1. InNi3N in Pm-3m, #221, (100) face: DFT-r2SCAN (remark: on the NiIn side of (100), nearest to Ni) DFT-r2SCAN reaction barrier for CO2 dissociation from the adsorbed molecular precursor 0.47 eV, r²SCAN transition state energy for dissociative chemisorption of CO2 0.40 eV, CO2 dissociated-state energy with the fragments next to each other (r2SCAN meta-GGA) -0.17 eV
2. In20Au4CuRh5LiNa in Cm, #8, (100) face: DFT-r2SCAN (remark: on the NaCuAuIn2 side of (100), C next to Cu and Na, O to In and Na) DFT-r2SCAN reaction barrier for CO2 dissociation from the adsorbed molecular precursor 1.48 eV, ΔE‡_diss from CO2(g) (r²SCAN) 0.62 eV, r²SCAN transition state energy for dissociative chemisorption of CO2 0.62 eV